Simulation summary

At the r2SCAN+rVV10 level, a free-standing (001) film of 6 cation layers cut from antipolar orthorhombic (Pbca) Hf0.5Zr0.5O2 (indexed on a 10.0 × 5.2 × 5.1 Å cell, Hf and Zr in alternate planes, with 2 HF taken up on each face per 53 Å² cell) (remark: not checked against measurements; sensitive to the arrangement of H; the k-mesh can miss a band edge) shows a mean IE of the two faces of 7.31 eV, a depth of the conduction band minimum below the vacuum level, averaged over both faces of 2.65 eV and a calculated band gap (counting any surface states) of 4.66 eV.
According to one-shot HSE06 on r2SCAN+rVV10 orbitals and geometries, a free-standing (010) slab of nonpolar orthorhombic (Pbcn) HfO2 with 6 cation layers (Miller indices referred to a 4.9 × 5.7 × 5.2 Å cell, 2 H2O adsorbed per 25 Å² surface cell on each side) (remark: not checked against measurements; it may have no barrier to the lower form; sensitive to the arrangement of H; only metastable; the k-mesh can miss a band edge) has an IP (surface with the higher vacuum level) of 7.51 eV, an ionization potential (IP) at the face with the lower vacuum level of 7.48 eV, an electron affinity of the surface with the higher vacuum level of 0.91 eV, an electron affinity of the surface with the lower vacuum level of 0.88 eV and a calculated band gap (counting any surface states) of 6.60 eV.